First-principles data

[DFT-PBEsol] rock-salt BN (remark: doubtful: it includes the strain energy of another functional's geometry): energy relative to the P63/mmc phase = 1649 meV atom⁻¹